First-principles data

formula; space group; case; functional; remark; result
ordered SnS1.5Te0.5; P-3m1; -; r²SCAN+D3(BJ); -; maximum zone-centre vibrational frequency of the computational cell 313.4 1/cm
SiGeN2O; P1; -; r²SCAN; -; "maximum zone-centre vibrational frequency of the computational cell 963.3 1/cm; excess enthalpy over a mechanical mixture of Cc Ge2N2O and Cc Si2N2O -0.167 meV/atom"
ZnMnHg2S2Se2; P1; (001) biaxial strain, ε = +3%; PBEsol; -; "maximum zone-centre vibrational frequency of the computational cell 271.6 1/cm; maximum site-projected spin moment 4.120 μB; energy relative to the unstrained structure 11.55 meV/atom; average of the two in-plane principal stresses (tension taken as positive) 2.530 GPa"
CaSr3Cl4Br4; Cm; -; r²SCAN; -; "maximum zone-centre vibrational frequency of the computational cell 208.7 1/cm; excess enthalpy over a mechanical mixture of P21/m SrClBr and P21/m CaClBr 3.673 meV/atom"
A15 Fe; Pm-3n; -; MEAM (force field); -; maximum zone-centre vibrational frequency of the computational cell 377.7 1/cm
InAl4AsPSb3; Cm; -; HSE06; -; "maximum zone-centre vibrational frequency of the computational cell 405.3 1/cm; excess enthalpy over a mechanical mixture of Cm InAl4As2Sb3 and Cm InAl4P2Sb3 0.470 meV/atom"
GaIn2B2As5; Cm; -; PBEsol; -; "maximum zone-centre vibrational frequency of the computational cell 560.3 1/cm; excess enthalpy over a mechanical mixture of Cm GaB4As5 and Cm GaIn4As5 165.3 meV/atom"
InNaS2; P-3m1; -; r²SCAN; -; maximum zone-centre vibrational frequency of the computational cell 291.4 1/cm
Bi2S2BrCl; Pmm2; -; SevenNet-l3i5+D3(BJ) (machine-learned potential); doubtful: it relaxed to a cell whose proportions differ from the given one's by over 8%; maximum zone-centre vibrational frequency of the computational cell 274.9 1/cm
Sn2SrAs2; C2/m; -; PBEsol; -; maximum zone-centre vibrational frequency of the computational cell 187.9 1/cm
PbF2; Fm-3m; -; optPBE-vdW; -; maximum zone-centre vibrational frequency of the computational cell 319.8 1/cm
ordered Cs0.5Rb0.5Br; P-6m2; superlattice with 1/1 periodicity; r²SCAN; -; maximum zone-centre vibrational frequency of the computational cell 96.06 1/cm
ordered Zn0.5Cd0.5Te; Cm; -; HSE06; -; maximum zone-centre vibrational frequency of the computational cell 172.2 1/cm
ordered Al0.75Ga0.25N; Amm2; -; PBEsol; -; "maximum zone-centre vibrational frequency of the computational cell 783.5 1/cm; excess enthalpy over a mechanical mixture of P42/mnm GaN and P42/mnm AlN 5.584 meV/atom"
InHF2; C2/m; -; PBEsol; -; maximum zone-centre vibrational frequency of the computational cell 1445 1/cm
AlGaIn2Sb4; Amm2; -; r²SCAN; -; "maximum zone-centre vibrational frequency of the computational cell 303.3 1/cm; excess enthalpy over a mechanical mixture of Amm2 In3AlSb4 and Amm2 Ga3AlSb4 6.738 meV/atom"
Bi2Sn2Te2S3; Cm; -; PBEsol; -; maximum zone-centre vibrational frequency of the computational cell 218.2 1/cm
ordered InAs0.8P0.2; Imm2; -; r²SCAN; -; maximum zone-centre vibrational frequency of the computational cell 311.7 1/cm
Ba2K2AsP; P-4m2; -; PBEsol; -; "maximum zone-centre vibrational frequency of the computational cell 189.1 1/cm; excess enthalpy over a mechanical mixture of F-43m KBaP and F-43m KBaAs 1.477 meV/atom"
ordered SnSb1.5As1.5; Fmm2; -; PET-MAD-S 1.6 (machine-learned potential); -; maximum zone-centre vibrational frequency of the computational cell 175.4 1/cm
BiSb; R3m; -; MACE-MPA-0 (machine-learned potential); -; "maximum zone-centre vibrational frequency of the computational cell 132.3 1/cm; ΔH_mix from the R-3m end members Bi and Sb -9.236 meV/atom"
ScNaSe2; R3m; -; PBEsol; -; maximum zone-centre vibrational frequency of the computational cell 290.6 1/cm
SnAgSb; Ima2; -; PET-OMAD-S (machine-learned potential); -; maximum zone-centre vibrational frequency of the computational cell 157.0 1/cm
ordered Hf0.5Ti0.5Sn2; I422; -; r²SCAN; doubtful: two programs disagree under PBEsol; maximum zone-centre vibrational frequency of the computational cell 241.2 1/cm
KCsTeBr4I2; I-4m2; -; PET-OMAD-S+D3(BJ) (machine-learned potential); -; maximum zone-centre vibrational frequency of the computational cell 200.3 1/cm
Cs5HBr4; C2/m; -; r²SCAN; -; maximum zone-centre vibrational frequency of the computational cell 448.9 1/cm
InHfN2; P4/mmm; -; MACE-MPA-0 (machine-learned potential); -; "maximum zone-centre vibrational frequency of the computational cell 413.2 1/cm; excess enthalpy over a mechanical mixture of Fm-3m HfN and Fm-3m InN 162.4 meV/atom"
B1 CdO; -; -; HSE06+D3(BJ); -; maximum zone-centre vibrational frequency of the computational cell 486.9 1/cm
NaAlSeS; C2; -; HSE06; -; "maximum zone-centre vibrational frequency of the computational cell 494.0 1/cm; excess enthalpy over a mechanical mixture of C2/c NaAlSe2 and C2/c NaAlS2 5.422 meV/atom"
NaHSe; Cc; -; r²SCAN; -; maximum zone-centre vibrational frequency of the computational cell 2377 1/cm
Be3SO2; Cmc2_1; -; PBEsol; -; "maximum zone-centre vibrational frequency of the computational cell 753.5 1/cm; excess enthalpy over a mechanical mixture of P63mc BeO and P63mc BeS 182.4 meV/atom; arithmetic mean of the Voigt and Reuss shear moduli 101.5 GPa; Young's modulus (Voigt–Reuss–Hill average) 251.9 GPa; Poisson's ratio νH in the Hill approximation 0.241; speed of sound (longitudinal, polycrystalline) 10.27 km/s"
AgGa5S4Se4; P-42m; -; HSE06; -; maximum zone-centre vibrational frequency of the computational cell 366.2 1/cm